First-principles data

Within vdW-DF2, IrPTe [P21/c] is found to have a CBM effective mass of 0.74 m_0.
Within optB88-vdW, C14H20MnN2S10 [P-1] (remark: doubtful) is found to have a CBM effective mass of 2.84 m_0.
C4H10NO5Re [Pca21] (pressure: 1 GPa) was studied in vdW-DF-cx (remark: doubtful), where its CBM effective mass equals 8.24 m_0.
reidite (ZrSiO4) was studied in MGGAC (remark: doubtful), where its CBM effective mass equals 3.78 m_0.
Within rev-vdW-DF2, Zr2PtS3Se3 [R3] is found to have a CBM effective mass of 0.71 m_0.
ZnCd4STe4 [R3m] was studied in HSE06, where its CBM effective mass equals 0.13 m_0.
A sheet of InCl3 (on the lattice of InBr3) was studied in r2SCAN, where its CBM effective mass equals 0.81 m_0.
BiYNa2O4 [P2/m] was studied in PBEsol, where its CBM effective mass equals 0.45 m_0.
Na3CsS2 [P-4m2] was studied in optB88-vdW, where its CBM effective mass equals 0.31 m_0.
Within r²SCAN+D3(BJ), C14H8S6 [P21/c] (pressure: 1 GPa) is found to have a CBM effective mass of 2.05 m_0.
Al5P2AsSb2 [Imm2] (pressure: 1.5 GPa) was studied in mBJ (remark: doubtful), where its CBM effective mass equals 0.33 m_0.
Within PBEsol, Cd2Hg2MgTe5 [R3m] (in the unit cell of MgHg2Zn2Te5) (remark: doubtful: the gap is so narrow that the bands may be inverted) is found to have a CBM effective mass of 0.03 m_0.
Within PBEsol, Al2Se3S2 [Cm] (-2% uniaxial strain along [010]) is found to have a CBM effective mass of 0.58 m_0.
GeS2 [I-42d] (-1% (100) biaxial strain) was studied in HSE06, where its CBM effective mass equals 0.71 m_0.
SrSbO3 [C2/m] was studied in PBEsol, where its CBM effective mass equals 0.34 m_0.
Within AM05, ZnPb2Se2Te [I-4m2] (remark: doubtful: the gap is so narrow that the bands may be inverted) is found to have a CBM effective mass of 0.91 m_0.